Calculated properties

rhombohedral Bi2Se3 (R-3m), I on Se's site, on the 6c site with 3 Bi neighbours at a mean 2.85 Å by HSE06 hybrid DFT (remark: a further charge may be stable; this method missed its lab check) => maximum stable charge state 1 e, minimum stable charge q<sub>min</sub> 0.00 e
luzonite Ga3AlAs4 (P-43m), interstitial Co, an ordered alloy by HSE06 hybrid DFT (remark: a lower state may be missing; a further charge may be stable; this method missed its lab check) => maximum stable charge state 1 e, minimum stable charge q<sub>min</sub> 0.00 e
stibnite antimony trisulfide (Pnma), fluorine interstitial (F<sub>i</sub>) by r2SCAN+rVV10 with HSE06 band edges (remark: a lower state may be missing; the guest may have taken a host atom's site) => maximum stable charge state 5 e
cubic Mg<sub>3</sub>CdTe<sub>4</sub> (P-43m), substitutional palladium impurity at the cadmium site (Pd<sub>Cd</sub>), an ordered alloy by HSE06 hybrid DFT => maximum stable charge state 1 e, minimum stable charge q<sub>min</sub> -2 e
rhombohedral aluminum fluoride, substitutional lead impurity at the aluminum site (Pb<sub>Al</sub>) by HSE06 hybrid DFT (remark: this method missed its lab check) => maximum stable charge state 1 e, minimum stable charge q<sub>min</sub> -1 e
3R-molybdenum disulfide (R3m), substitutional vanadium impurity at the molybdenum site by DD-RSH-CAM (remark: this method missed its lab check) => maximum stable charge state 0.00 e, minimum stable charge q<sub>min</sub> -1 e
orthorhombic antimony selenide, substitutional gadolinium impurity at the antimony site (Gd<sub>Sb</sub>), on the 4c site with 6 Se neighbours at a mean 2.95 Å by r2SCAN+rVV10 with HSE06 band edges (remark: a charge may not be stable) => maximum stable charge state 2 e
tetragonal PbTiO3 (P4mm), Cd on Ti's site by HSE06 hybrid DFT (remark: a further charge may be stable) => maximum stable charge state 0.00 e, minimum stable charge q<sub>min</sub> -2 e
ferroelectric orthorhombic zirconia, substitutional boron impurity at the zirconium site (B<sub>Zr</sub>) by DD-RSH-CAM (remark: a further charge may be stable; this method missed its lab check) => maximum stable charge state 2 e
cubic Ga<sub>3</sub>AlP<sub>4</sub> (P-43m), substitutional iridium impurity at the aluminum site (Ir<sub>Al</sub>), an ordered alloy by HSE06 hybrid DFT (remark: a charge may not be stable) => maximum stable charge state 2 e, minimum stable charge q<sub>min</sub> -2 e
paratellurite (tellurium dioxide), substitutional barium impurity at the tellurium site (Ba<sub>Te</sub>) by DD-RSH-CAM (remark: a further charge may be stable) => maximum stable charge state 0.00 e, minimum stable charge q<sub>min</sub> -2 e
cubic lanthanum oxide (Ia-3), substitutional hafnium impurity at the lanthanum site (Hf<sub>La</sub>), on the 8a site with 6 O neighbours at a mean 2.45 Å by HSE06 hybrid DFT (remark: a lower state may be missing; this method missed its lab check) => maximum stable charge state 1 e